crystal & case & method & remark & log10 of the net turnover frequency in s⁻¹ at 150 °C, neglecting competing reactions & log10 of the net turnover frequency in s⁻¹ at 250 °C, neglecting competing reactions & log10 of the net turnover frequency in s⁻¹ at 350 °C, neglecting competing reactions & log10 of the net turnover frequency in s⁻¹ at 450 °C, neglecting competing reactions \\
\hline
methylated amorphous SiO$_2$ with 2.8 Si-CH$_3$/nm² and 1.4 OH/nm² (model of SiOCH) & reaction O-H* + SiHCl3 → O-SiCl3* + H2, 1.45 nm² cell, gas at 10 Pa & transition-state theory on r2SCAN+rVV10 & this method missed its lab check on sticking probabilities; one patch of a glass that a learned potential made; the slab may have a lower form; with estimated vibrations & -13.1 & -10.7 & -9.1 & -7.9 \\